DFT results

With mBEEF, we obtain for Mg_Pt (q = 0) (next to 8 Mg and 6 Pt) in tetragonal Ir1 Mg5 Pt4 (No. 123) (simulation box of 40 atoms) a mean density of states in a window of roughly ±0.4 eV centred on E_F of 0.357 states/eV per atom.
With r²SCAN, we obtain for Zn substituting for Pd (site 2 of 4) in PtPd9Bi2 (P4/mmm) (1 in 18) a mean density of states in a window of roughly ±0.4 eV centred on E_F of 0.718 states/eV per atom.